Simulation summary

Calculations on TaHf2W3 (space group P4/mmm, no. 123) with DFT-LDA yield a calculated band gap of 0.00 eV.